Calculated properties

Fe2As2O7·2H2O (space group P21/c) | r2SCAN+U | mean Bader effective charge QB of Fe: 1.55 e | mean Bader effective charge QB of H: 0.63 e | mean Bader effective charge QB of As: 2.82 e | mean Bader effective charge QB of O: -1.25 e
Sc2NiAs (space group Amm2) | r²SCAN | mean Bader effective charge QB of Sc: 1.55 e | mean Bader effective charge QB of Ni: -1.43 e | mean Bader effective charge QB of As: -1.67 e
BaNi2Ge2 (space group C2/m) | r²SCAN | mean Bader effective charge QB of Ba: 1.29 e | mean Bader effective charge QB of Ni: -0.30 e | mean Bader effective charge QB of Ge: -0.35 e
Rh4GaSi3 (space group R3) | r²SCAN | mean Bader effective charge QB of Rh: -0.73 e | mean Bader effective charge QB of Ga: 0.67 e | mean Bader effective charge QB of Si: 0.75 e
CsRbAgSb (space group Ama2) | r2SCAN+rVV10 | mean Bader effective charge QB of Cs: 0.68 e | mean Bader effective charge QB of Rb: 0.74 e | mean Bader effective charge QB of Ag: -0.34 e | mean Bader effective charge QB of Sb: -1.07 e
Rb2KZn2F7 (space group I4/mmm) | r²SCAN | mean Bader effective charge QB of Rb: 0.90 e | mean Bader effective charge QB of K: 0.90 e | mean Bader effective charge QB of Zn: 1.51 e | mean Bader effective charge QB of F: -0.81 e
MgRhBi (space group F-43m) | r²SCAN | mean Bader effective charge QB of Mg: 1.57 e | mean Bader effective charge QB of Rh: -1.42 e | mean Bader effective charge QB of Bi: -0.15 e
Sc3PdAuIn3 (space group P-6) | r²SCAN | mean Bader effective charge QB of Sc: 1.56 e | mean Bader effective charge QB of Pd: -1.58 e | mean Bader effective charge QB of Au: -1.64 e | mean Bader effective charge QB of In: -0.48 e